{"formula": "amorphous In-Ga-Zn oxide (In:Ga:Zn = 2:2:1)", "case": "O atom (bonded to 2 In and 1 Ga at 1.86 to 2.23 Å), defect-free, quenched sample 4", "xc": "r2SCAN with semicore states", "remark": "such values missed their lab check; a learned potential made the glass", "quadrupole coupling C_Q of ¹⁷O [MHz]": 5.67}
{"formula": "amorphous InGaZnO4 of low density (5.24 g/cm³)", "case": "O atom (bonded to 1 Ga and 2 Zn; 3.02 Å from the defect) at an O vacancy holding two H (charge 0; as two H on metals; the missing O was bonded to 2 Ga and 1 Zn; nearest metals Ga at 1.7 Å, Ga at 1.9 Å, Zn at 3.4 Å, In at 3.9 Å and Ga at 4.1 Å)", "xc": "DFT (r2SCAN)", "remark": "such values missed their lab check; a learned potential made the glass", "quadrupole coupling C_Q of ¹⁷O [MHz]": 4.72, "field-gradient asymmetry η": 0.48}
{"formula": "amorphous oxide with a metal composition of In:Ga:Zn = 3:2:1", "case": "O atom (bonded to 3 In and 1 Ga; 2.88 Å from the defect) at an O vacancy (charge +2; the missing O was bonded to 2 In and 2 Ga; nearest metals In at 2.2 Å, Ga at 2.2 Å, Ga at 2.3 Å, In at 2.4 Å and In at 3.0 Å)", "xc": "DFT (r2SCAN)", "remark": "such values missed their lab check; a learned potential made the glass; includes a lasting rearrangement of the glass", "quadrupole coupling C_Q of ¹⁷O [MHz]": 2.09, "field-gradient asymmetry η": 0.42}
{"formula": "amorphous In-Ga-Zn oxide (In:Ga:Zn = 3:1:2)", "case": "O atom (bonded to 3 In and 1 Ga; 3.38 Å from the defect) at an O vacancy holding one H (charge -1; as H on metal; the missing O was bonded to 2 In, 1 Ga and 1 Zn; nearest metals Zn at 1.9 Å, Ga at 2.0 Å, In at 2.1 Å, In at 2.4 Å and Ga at 3.4 Å)", "xc": "LAK on r2SCAN geometries", "remark": "such values missed their lab check; a learned potential made the glass; it may ionize in a larger cell; metals trap two of the electrons, and in HSE06 such forms are almost never as stable as charge +1", "quadrupole coupling C_Q of ¹⁷O [MHz]": -2.89}